{"compound": "Zr4SeS7", "system": "2D form", "method": "DFT (PBEsol)", "E_vac − E_VBM [eV]": 6.32}
{"compound": "Na2ClBr", "space_group": "R-3m, No. 166", "system": "neutral Cl-on-Br antisite (ClBr), 28-atom host supercell, chemical potentials taken from the elemental phases", "method": "PET-OMat-S+D3(BJ) (machine-learned potential)", "defect formation energy [eV]": -0.49}
{"compound": "ScTaGa2Si2", "space_group": "C2, No. 5", "method": "SCAN", "D(E) averaged from about 0.4 eV below to about 0.4 eV above E_F [states/eV per atom]": 0.586}
{"compound": "Mo3SeS5", "space_group": "Cm, No. 8", "system": "2D form, layer count 1", "method": "vdW-DF-cx", "calculated E_g (direct) [eV]": 1.747}
{"compound": "CdZn5", "space_group": "P-6m2, No. 187", "system": "neutral Zn vacancy (VZn) (site 3 of 3), 24-site supercell, μ_Cd at the Cd-rich limit", "method": "DFT (PBE)", "defect formation energy [eV]": 0.18}
{"compound": "GaAl4P3As2", "space_group": "Imm2", "system": "(100) surface, 7.9 Å film", "method": "PET-MAD-S 1.6 (machine-learned potential)", "surface energy σ [J/m^2]": 0.89}
{"compound": "PtPdSi2(100) surface", "space_group": "Pmn2_1, No. 31", "system": "3.6 Å thin film", "method": "DFT (PBE)", "surface energy σ [J/m^2]": 1.13}
{"compound": "BaSrSbVO6", "space_group": "Pm, No. 6", "method": "LDA+U", "remark": "doubtful: it includes the strain energy of another functional's geometry", "ΔH_mix relative to Ba2SbVO6 (Pm) and Sr2SbVO6 (Pm) [meV per atom]": 17.51}
{"compound": "CsRbAu2Se2(010) surface", "space_group": "Amm2, No. 38", "system": "14.3 Å thin film", "method": "HSE06@PBE", "calculated E_g (direct) [eV]": 2.483}
{"compound": "smithsonite (ZnCO3)", "method": "DFT (PBEsol)", "heat of formation [eV/atom]": -1.50, "measured": "formation enthalpy -812.78 kJ/mol (smithsonite, 298 K)"}
{"compound": "Sn2ZrPtS8", "system": "2D form", "method": "SCAN", "E_vac − E_VBM [eV]": 6.77}
{"compound": "FeSi-type CrSi(001) surface", "system": "4.5 Å thin film", "method": "DFT (r2SCAN)", "remark": "doubtful: it includes the strain energy of another functional's geometry", "surface energy σ [J/m^2]": 1.86}
{"compound": "MgZnO2(010) surface", "space_group": "Cm, No. 8", "system": "4.9 Å thin film", "method": "rigid-ion Morse (force field)", "surface energy σ [J/m^2]": 1.28}
{"compound": "Nb3Te4", "space_group": "P63/m", "system": "(0001) surface, 5.5 Å film", "method": "MACE-MPA-0 (machine-learned potential)", "surface energy σ [J/m^2]": 0.62}
{"compound": "MoMnCo2P2", "space_group": "Pmn2_1, No. 31", "method": "SevenNet-l3i5 (machine-learned potential)", "heat of formation [eV/atom]": -0.65}
{"compound": "GeSi3C(010) surface", "space_group": "Cm, No. 8", "system": "3.5 Å thin film", "method": "DFT (PBE)", "conduction band minimum below the vacuum level [eV]": 4.22}